Simulation summary

ZrTaC2 (P4/mmm) was studied in GGA-PBE, where its ΔEf equals -0.8 eV atom⁻¹.
cubic Tl3NiF6 (Fm-3m, No. 225) was studied in PBE+U, where its ΔEf equals -2.1 eV atom⁻¹.
Zr2CoSi2 (C2/m) was studied in GGA-PBE, where its ΔEf equals -0.9 eV atom⁻¹.
monoclinic BiSbSeTe2 (P2/m, No. 10) was studied in PBE+D3, where its ΔEf equals -0.3 eV atom⁻¹.
Within GGA-PBE, tetragonal NbNi12Ga3 (P4/mmm, No. 123) is found to have a ΔEf of -0.3 eV atom⁻¹.
monoclinic PbHgSe2 (Cm, No. 8) was studied in r2SCAN+rVV10, where its ΔEf equals -0.3 eV atom⁻¹.
Within r2SCAN meta-GGA, rhombohedral TaSi4C5 (R3m, No. 160) (remark: doubtful: it includes the strain energy of another functional's geometry) is found to have a ΔEf of -0.2 eV atom⁻¹.
monoclinic SnGe3Se4 (Pm, No. 6) was studied in r2SCAN meta-GGA (remark: doubtful: it includes the strain energy of another functional's geometry), where its ΔEf equals -0.2 eV atom⁻¹.
Within PET-MAD-S 1.6+D3(BJ) (machine-learned potential), orthorhombic Tl2PbSnICl5 (Pmmm, No. 47) is found to have a ΔEf of -1.1 eV atom⁻¹.
orthorhombic Fe3V2O8 (Cmce, No. 64) was studied in PBE+U, where its ΔEf equals -2.0 eV atom⁻¹.
Within SCAN, Ge8SSe4Te3 (Pm) (remark: doubtful: it includes the strain energy of another functional's geometry) is found to have a ΔEf of -0.1 eV atom⁻¹.
rhombohedral B4Ge (R-3m, No. 166) was studied in MACE-MPA-0 (machine-learned potential), where its ΔEf equals 0.3 eV atom⁻¹.
Within PET-OMat-S (machine-learned potential), rhombohedral Zn2SSe (R3m, No. 160) is found to have a ΔEf of -0.8 eV atom⁻¹.
hexagonal Re6IrPd (P-6m2, No. 187) was studied in SevenNet-l3i5 (machine-learned potential), where its ΔEf equals -0.1 eV atom⁻¹.
Within GGA-PBE, TaVO5 (P2/m) is found to have a ΔEf of -2.5 eV atom⁻¹.
orthorhombic CoNiGe2 (Pmc21, No. 26) was studied in RPBE (remark: doubtful: it includes the strain energy of another functional's geometry), where its ΔEf equals -0.1 eV atom⁻¹.
Within GGA-PBEsol, Al3NPAs (P3m1) is found to have a ΔEf of -0.5 eV atom⁻¹.
InGaS2Te (Imm2) was studied in r2SCAN meta-GGA, where its ΔEf equals -0.7 eV atom⁻¹.
hexagonal BeZnS2 (P-6m2, No. 187) was studied in GGA-PBE (remark: doubtful: it includes the strain energy of another functional's geometry), where its ΔEf equals -0.6 eV atom⁻¹.
Within GGA-PBE, orthorhombic TaNbP2 (Pmm2, No. 25) is found to have a ΔEf of -1.0 eV atom⁻¹.
trigonal GeSiCSn (P3m1, No. 156) was studied in GGA-PBE, where its ΔEf equals 0.4 eV atom⁻¹.
Within LAK, orthorhombic ZrNiGeSi (Pmn21, No. 31) (remark: doubtful: it includes the strain energy of another functional's geometry) is found to have a ΔEf of -0.4 eV atom⁻¹.
rhombohedral Mn3CuV4O12 (R-3, No. 148) was studied in PBE+U, where its ΔEf equals -2.1 eV atom⁻¹.
Within r2SCAN meta-GGA, monoclinic HfZr2CrN4 (C2/m, No. 12) is found to have a ΔEf of -1.6 eV atom⁻¹.